First-principles data

Crystal  Symmetry  Functional  Shear modulus [GPa]  Young's modulus [GPa]
AuInTh  F-43m  DFT (r2SCAN)  39  103
Cl3Cr3Ge2O7  R3m  r²SCAN+U+rVV10  35  83